First-principles data

crystal	space group	theory	result
Cu2InCl6	C2/c, No. 15	r2SCAN+U+rVV10	average Bader charge of Cu 0.80 e; average Bader charge of In 1.74 e; average Bader charge of Cl -0.56 e
Ti5ZnGa3	P63/mcm	r2SCAN meta-GGA	average Bader charge of Ti 1.02 e; average Bader charge of Zn -0.61 e; average Bader charge of Ga -1.49 e